Calculated properties

ScTiN2 in R-3m by isotropic Eliashberg theory in r2SCAN -> T$_c$ (iso. Eliashberg, r2SCAN, incl. any SOC correction) 1.8 K
Sc$_4$SiS$_2$ in Cmc2$_1$, orthorhombic by isotropic Eliashberg theory in r2SCAN -> T$_c$ (iso. Eliashberg, r2SCAN, incl. any SOC correction) 0.2 K
ZnY$_3$S$_2$ in Cmcm, orthorhombic, spin-orbit: if heavy by isotropic Eliashberg theory in r2SCAN -> T$_c$ (iso. Eliashberg, r2SCAN, incl. any SOC correction) 1.5 K
Au$_3$PdHf$_2$ in P4mm, tetragonal, spin-orbit: if heavy by Eliashberg theory (on r2SCAN's linear response, with PBEsol's spin-orbit correction) -> T$_c$ (iso. Eliashberg, r2SCAN, incl. any SOC correction) 0.0 K, anisotropic Migdal–Eliashberg critical temperature T$_c$ (r²SCAN, SOC-corrected where applicable) 0.0 K, electron-phonon mass enhancement parameter λ 0.213, logarithmic average phonon frequency ω$_{log}$ 10.6 meV, r2SCAN electronic specific heat coefficient γ, including any spin-orbit correction 3.70 mJ/(mol K²), electron–phonon coupling constant times mean square phonon energy (r2SCAN, including any spin–orbit correction) 32 meV²
GaPr$_4$Se$_3$ in Pm$\bar{3}$m, cubic by isotropic Eliashberg theory in r2SCAN -> T$_c$ (iso. Eliashberg, r2SCAN, incl. any SOC correction) 0.0 K
ZnTi$_2$N in Cmcm, orthorhombic by isotropic Eliashberg theory in r2SCAN -> T$_c$ (iso. Eliashberg, r2SCAN, incl. any SOC correction) 0.9 K
Co$_2$Sc$_5$ in C2/c, monoclinic by isotropic Eliashberg theory in r2SCAN -> T$_c$ (iso. Eliashberg, r2SCAN, incl. any SOC correction) 4.7 K
In$_6$Cu$_6$Y in Immm, orthorhombic by isotropic Eliashberg theory in r2SCAN -> T$_c$ (iso. Eliashberg, r2SCAN, incl. any SOC correction) 0.0 K
CsCl-type RuZr by isotropic Eliashberg theory in r2SCAN -> T$_c$ (iso. Eliashberg, r2SCAN, incl. any SOC correction) 0.0 K
LaPdSi2 in Cmcm by isotropic Eliashberg theory in r2SCAN -> T$_c$ (iso. Eliashberg, r2SCAN, incl. any SOC correction) 0.6 K
anti-CdI2-type Ti$_2$O by isotropic Eliashberg theory in r2SCAN -> T$_c$ (iso. Eliashberg, r2SCAN, incl. any SOC correction) 0.0 K
NaCl-type ZrAs by isotropic Eliashberg theory in r2SCAN -> T$_c$ (iso. Eliashberg, r2SCAN, incl. any SOC correction) 7.1 K
FeB-type CuY by isotropic Eliashberg theory in r2SCAN -> T$_c$ (iso. Eliashberg, r2SCAN, incl. any SOC correction) 0.2 K
Al$_2$Y$_5$O$_2$ in Imma, orthorhombic by isotropic Eliashberg theory in r2SCAN -> T$_c$ (iso. Eliashberg, r2SCAN, incl. any SOC correction) 0.5 K
Nb$_2$C in P$\bar{3}$m1, trigonal by isotropic Eliashberg theory in r2SCAN -> T$_c$ (iso. Eliashberg, r2SCAN, incl. any SOC correction) 0.0 K
Al$_2$ScGe in I4/mmm, tetragonal by isotropic Eliashberg theory in r2SCAN -> T$_c$ (iso. Eliashberg, r2SCAN, incl. any SOC correction) 0.0 K
Zn$_2$PrP$_2$ in P$\bar{3}$m1, trigonal by isotropic Eliashberg theory in r2SCAN -> T$_c$ (iso. Eliashberg, r2SCAN, incl. any SOC correction) 0.9 K
In$_3$Mg$_2$Y in Pmmm, orthorhombic, spin-orbit: if heavy by isotropic Eliashberg theory in r2SCAN -> T$_c$ (iso. Eliashberg, r2SCAN, incl. any SOC correction) 1.1 K
OsMoNb$_2$ in F$\bar{4}$3m, cubic, spin-orbit: if heavy by Eliashberg theory (on r2SCAN's linear response, with PBEsol's spin-orbit correction) -> T$_c$ (iso. Eliashberg, r2SCAN, incl. any SOC correction) 0.0 K, anisotropic Migdal–Eliashberg critical temperature T$_c$ (r²SCAN, SOC-corrected where applicable) 0.0 K, electron-phonon mass enhancement parameter λ at the r2SCAN level, after any spin-orbit coupling correction 0.24, logarithmic moment ω$_{log}$ of the Eliashberg spectral function at the r2SCAN level, after any spin-orbit correction 20.2 meV, r2SCAN electronic specific heat coefficient γ, including any spin-orbit correction 3.92 mJ/(mol K²), product λ⟨ω²⟩ of EPC constant and mean square phonon frequency 117 meV²
In$_3$La in Pm$\bar{3}$m, cubic, spin-orbit: if heavy by isotropic Eliashberg theory in r2SCAN -> T$_c$ (iso. Eliashberg, r2SCAN, incl. any SOC correction) 1.4 K
GaSc$_4$S$_2$ in Cmcm, orthorhombic by isotropic Eliashberg theory in r2SCAN -> T$_c$ (iso. Eliashberg, r2SCAN, incl. any SOC correction) 0.6 K
AgCu$_7$ in Fm$\bar{3}$m, cubic by isotropic Eliashberg theory in r2SCAN -> T$_c$ (iso. Eliashberg, r2SCAN, incl. any SOC correction) 0.0 K
RhLaCa$_2$ in Cmcm, orthorhombic by isotropic Eliashberg theory in r2SCAN -> T$_c$ (iso. Eliashberg, r2SCAN, incl. any SOC correction) 0.0 K
TiSi2-type TiGe$_2$ by isotropic Eliashberg theory in r2SCAN -> T$_c$ (iso. Eliashberg, r2SCAN, incl. any SOC correction) 0.0 K
Tm4BS3 in Cmmm by isotropic Eliashberg theory in r2SCAN -> T$_c$ (iso. Eliashberg, r2SCAN, incl. any SOC correction) 0.0 K
δ′-Ti$_2$N by isotropic Eliashberg theory in r2SCAN -> T$_c$ (iso. Eliashberg, r2SCAN, incl. any SOC correction) 0.0 K
Ni$_2$Mg$_3$Tb$_2$ in Cmmm, orthorhombic by isotropic Eliashberg theory in r2SCAN -> T$_c$ (iso. Eliashberg, r2SCAN, incl. any SOC correction) 0.3 K
Sc5Se6 in C2/m by isotropic Eliashberg theory in r2SCAN -> T$_c$ (iso. Eliashberg, r2SCAN, incl. any SOC correction) 0.2 K
In3AsSe2 in I4/mmm, spin-orbit: if heavy by isotropic Eliashberg theory in r2SCAN -> T$_c$ (iso. Eliashberg, r2SCAN, incl. any SOC correction) 1.8 K
ZnHo$_2$ in I4/mmm, tetragonal by isotropic Eliashberg theory in r2SCAN -> T$_c$ (iso. Eliashberg, r2SCAN, incl. any SOC correction) 5.5 K
hcp Mg in P6$_3$/mmc, hexagonal by isotropic Eliashberg theory in r2SCAN -> T$_c$ (iso. Eliashberg, r2SCAN, incl. any SOC correction) 0.0 K
Zn$_3$Rh$_4$La$_2$ in Cmce, orthorhombic by isotropic Eliashberg theory in r2SCAN -> T$_c$ (iso. Eliashberg, r2SCAN, incl. any SOC correction) 0.2 K